Simulation summary

Within r2SCAN meta-GGA, orthorhombic NbBeB in Pmma is found to have a cell volume per atom of 10.1 A^3/atom.